{"formula": "Na3GdF7", "sg": "P1", "xc": "r²SCAN shifted to the HSE06 gap", "real part of the refractive index at 589 nm with the electric field 38° off the a axis": 1.41, "n(589 nm) at 39° from the b axis": 1.44, "refractive index at 589 nm nearly normal to the ab plane": 2.58}
{"formula": "BaBiTe2F", "sg": "P4/nmm", "xc": "r²SCAN+rVV10 shifted to the HSE06 gap", "589 nm refractive index": 2.15}
{"formula": "K2Os(OH)6", "sg": "P-1", "xc": "r²SCAN shifted to the HSE06 gap", "principal refractive index at 589 nm (axis close to the bc-plane normal)": 1.76, "refractive index (589 nm, 50° from c)": 1.78, "n(589 nm) at 28° from the b axis": 1.83}
{"formula": "Pb2ReO5", "sg": "P2/c", "xc": "r²SCAN shifted to the HSE06 gap", "589 nm refractive index": 2.22}
{"formula": "Rb4PuO5", "sg": "I4/m", "xc": "r²SCAN shifted to the HSE06 gap", "real part of the refractive index at 589 nm with the electric field perpendicular to c": 1.79, "refractive index along the c axis at 589 nm": 1.84}
{"formula": "C32H32N2O2", "sg": "P-1", "xc": "r²SCAN+rVV10 shifted to the HSE06 gap", "589 nm refractive index": 2.68}
{"formula": "Ba2Ag(BO3)2", "sg": "C2/m", "xc": "r²SCAN shifted to the HSE06 gap", "589 nm refractive index": 3.16}
{"formula": "Li2AgRuF8", "sg": "Cmmm", "xc": "r²SCAN shifted to the HSE06 gap", "589 nm refractive index": 1.98}
{"formula": "TlIn2WF8", "sg": "C2/m", "xc": "r²SCAN+U shifted to the HSE06 gap", "589 nm refractive index": 1.47}
{"formula": "Bi6CrO12", "sg": "R-3", "xc": "r²SCAN shifted to the HSE06 gap", "589 nm refractive index": 1.86}
{"formula": "Ba2Ce2O5", "sg": "C2/m", "xc": "r²SCAN+U shifted to the HSE06 gap", "real part of the refractive index at 589 nm with the electric field 10° off the a axis": 1.99, "RI at 589 nm (along b)": 2.04, "refractive index (589 nm, 45° from c)": 2.07}
{"formula": "Ag3ClF4", "sg": "Cc", "xc": "r²SCAN shifted to the HSE06 gap", "589 nm refractive index": 1.11}
{"formula": "NaCuSe2", "sg": "Pnnm", "xc": "r²SCAN shifted to the HSE06 gap", "589 nm refractive index": 3.32}
{"formula": "AgSeO3", "sg": "C2/m", "xc": "r²SCAN+rVV10 shifted to the HSE06 gap", "589 nm refractive index": 1.66}